Computed values

* Ba<sub>3</sub>Ni<sub>2</sub>RuIr<sub>3</sub>As<sub>6</sub> (F222): PET-OMat-S (machine-learned potential) bulk modulus 70 GPa
* alpha-TeO<sub>2</sub>: DFT (r2SCAN) bulk modulus 42 GPa [lab value: bulk modulus = 44.45 GPa (tetragonal, 293 K, isothermal, Hill average from single-crystal constants, ultrasonic pulse)]
* LiSc<sub>2</sub>BiO<sub>6</sub> (R3): HISS bulk modulus 119 GPa
* TiV<sub>3</sub> (P4/nmm): DFT (PBEsol) bulk modulus 164 GPa
* HgZn4Te5 (R3m): PET-OMAD-S (machine-learned potential) bulk modulus 46 GPa
* SrRh<sub>2</sub>Ga<sub>2</sub> (I4/mmm): PET-OMat-S (machine-learned potential) bulk modulus 68 GPa
* YHo<sub>2</sub>Cs<sub>3</sub>Se<sub>6</sub> (C2/m): PET-OMat-S+D3(BJ) (machine-learned potential) (remark: not the ground state) bulk modulus 38 GPa
* KNaCu<sub>2</sub>Te<sub>2</sub> (P-3m1): DFT (PBEsol) bulk modulus 35 GPa
* Sc<sub>8</sub>Fe<sub>3</sub>RuPd<sub>4</sub> (I4/mmm): SevenNet-0 (machine-learned potential) bulk modulus 124 GPa
* cubic WO<sub>3</sub>: DFT (r2SCAN) bulk modulus 255 GPa [lab value: WO3 (P21/c): bulk modulus = 27 GPa]
* ZrP<sub>2</sub>O<sub>6</sub>F<sub>2</sub> (P-3m1): SevenNet-l3i5+D3(BJ) (machine-learned potential) bulk modulus 35 GPa
* Nb<sub>2</sub>W<sub>2</sub>S<sub>7</sub>Te (P3m1): rVV10 bulk modulus 47 GPa
* HgSe (Pnma): rev-vdW-DF2 bulk modulus 20 GPa [lab value: HgSe (F-43m): bulk modulus = 48.3 GPa]
* Hf<sub>3</sub>Zr<sub>2</sub>Nb<sub>2</sub>N<sub>7</sub> (R3m): SevenNet-l3i5 (machine-learned potential) bulk modulus 269 GPa
* Ag<sub>2</sub>GeSbS<sub>4</sub> (Pmn2<sub>1</sub>): PET-OMAD-S (machine-learned potential) bulk modulus 43 GPa
* Sc<sub>2</sub>Pd<sub>12</sub>BiSb (I4/mmm): MACE-MPA-0 (machine-learned potential) bulk modulus 143 GPa
* K2MgZrSeS3 (Pm): DFT (r2SCAN) bulk modulus 48 GPa
* Sc<sub>6</sub>GeTe<sub>4</sub>S (C2/m): PET-OMat-S (machine-learned potential) bulk modulus 61 GPa
* ScTaCr4 (F-43m): hybrid DFT (HSE06) bulk modulus 223 GPa
* Hf<sub>2</sub>Ti<sub>2</sub>C<sub>3</sub>N (R-3m): MACE-MPA-0 (machine-learned potential) bulk modulus 265 GPa
* Zr3MoC2N2 (Cm): SevenNet-l3i5 (machine-learned potential) bulk modulus 239 GPa
* CsRbPdS2 (Imm2): PET-MAD-S 1.6 (machine-learned potential) bulk modulus 35 GPa
* Pt<sub>3</sub>NiAl<sub>4</sub> (P4/mmm): hybrid DFT (HSE06) bulk modulus 192 GPa
* CuGa<sub>2</sub>PSe<sub>2</sub> (I-4m2): DFT (PBEsol) bulk modulus 75 GPa